First-principles data

With hybrid DFT (HSE06), we obtain for Ba2CaGa2O6 (barium calcium gallium oxide) (I4/mmm, tetragonal) a calculated Eg^dir of 3.50 eV and a calculated band gap including spin-orbit coupling of 2.82 eV.
Calculations on La2YAu2Zn2Si4 (Immm) with DFT (r2SCAN) yield an average imaginary part of the interband relative permittivity (800–2500 nm) of 23.
Calculations on CeAcSbO2 (I4mm, tetragonal) with DFT (r2SCAN) yield an average atomic basin volume of cerium from Bader analysis of 19.4 Å3, an average atomic basin volume of actinium from Bader analysis of 23.6 Å3, an average atomic basin volume of antimony from Bader analysis of 43.9 Å3 and an average atomic basin volume of oxygen from Bader analysis of 13.6 Å3.
Calculations on Rb2RhSe2 (Immm) with r2SCAN+rVV10 yield a magnetic moment per atom of 0.00 μB/atom.